Simulation summary

Compound; Symmetry; Case; experiment; Theory; Remark; Result
rhombohedral aluminum carbide; -; neutral point defect Va_C (6-fold site), (0001)-oriented, in-plane biaxial strain of -1.5%, supercell size 28 atoms; -; TPSS; doubtful: the moment doesn't fit the electron count, so bands are partly filled on this k-mesh; computed energy gap between occupied and unoccupied states 0.000 eV
GaTeCl; Pnnm; -; -; r2SCAN+D3(BJ); -; formation energy per atom -0.87 eV per atom
ReMoS4; Cm, no. 8; nanosheet, 1 monolayer; -; rev-vdW-DF2; -; electronic DOS in a window of about ±0.2 eV centered on the Fermi energy 0.506 states/eV per atom
Be (beryllium); P6_3/mmc, no. 194; -; -; GGA-PBEsol; -; electronic DOS in a window of about ±0.4 eV centered on the Fermi energy 0.057 states/eV per atom
BiCuOTe(100) surface; P4/nmm, no. 129; 8.0 Å slab; -; GGA-PBE; -; VBM depth below vacuum 3.85 eV
MoTa3W4; Pm, no. 6; -; -; PET-OMat-S (machine-learned potential); -; "vt (polycrystal) 2.363 km/s; θD^el 305.8 K"
Co (cobalt); Fm-3m, no. 225; -; a = 3.544 Å (β, face-centered cubic, powder, 291 K, annealed at 793-823 K and quenched, X-ray diffraction); GGA-PBEsol; -; cell length a 3.463 Å
SnCu2Ag; Pmn2_1, no. 31; -; -; r2SCAN meta-GGA; -; electronic DOS in a window of about ±0.4 eV centered on the Fermi energy 0.255 states/eV per atom
Ga2CaSb2(11-20) surface; R-3m, no. 166; 8.7 Å slab; -; GGA-PBE; -; computed band-gap energy 0.22 eV
FeSi-type manganese monosilicide(001) surface; -; 6.8 Å slab; -; GGA-PBE; -; surface energy 2.04 J/m2
hexagonal LiO; P63/mmc; neutral Li vacancy (site 2 of 2), 32-atom cell; -; GGA-PBEsol; -; "net spin magnetic moment per cell 1 μ_B; largest single-site spin moment (m_max) 0.108 μ_B"
NiMo3(111) surface; Pm-3m, no. 221; 8.8 Å slab; -; SevenNet-0 (machine-learned potential); -; surface energy 2.08 J/m2
hexagonal lanthanum chloride; -; -; -; PET-OMat-S (machine-learned potential); -; atomic volume 27.3 A^3/atom
Ta2AsP(11-20) surface; P-6m2, no. 187; 8.3 Å slab; -; GGA-PBEsol; -; surface energy 2.56 J/m2
TeSe5; P1, no. 1; neutral point defect Va_Se (site 5 of 5), 30-atom supercell, Te-rich conditions; -; GGA-PBE; doubtful: it includes the strain energy of another functional's geometry; E_f 0.71 eV
RhTi(11-20) surface; P-6m2, no. 187; 10.0 Å slab; -; revPBE; doubtful: it includes the strain energy of another functional's geometry; surface energy 1.48 J/m2
willemite-II Si3N4; I-43d; neutral Si vacancy, 28-atom cell, Si-rich; -; GGA-PBE; -; E_f 10.13 eV
Pd4Se(001) surface; P-42_1c, no. 114; 8.5 Å slab; -; MACE-MPA-0 (machine-learned potential); -; surface energy 1.06 J/m2
orthorhombic ruthenium diboride; -; point defect C_B, 1 in every 16 substituted; -; PET-OMAD-S (machine-learned potential); -; energy of substitution 1.79 eV
ZnMgO2; Cm, no. 8; point defect Sn_Zn (site 2 of 3), 1 in every 6 substituted; Mg0.5Zn0.5O (alloy): band gap 4.5 eV (film, metastable solid solution); PBE0@PBE; -; "computed largest Eg near the Fermi energy 2.512 eV; computed energy gap between occupied and unoccupied states 2.512 eV"
W2TaC3(11-20) surface; P-6m2, no. 187; 4.4 Å slab; -; r2SCAN meta-GGA; doubtful: it includes the strain energy of another functional's geometry; surface energy 3.65 J/m2
Ta2Se4S; Cm, no. 8; -; -; PBE+D3(BJ); -; electronic DOS in a window of about ±0.4 eV centered on the Fermi energy 0.373 states/eV per atom
Ta2Si; I4/mcm; -; -; GGA-PBE; -; atomic volume 16.3 A^3/atom
LiPN2(110) surface; I-42d, no. 122; 9.7 Å slab; -; GGA-PBE; -; VBM depth below vacuum 6.08 eV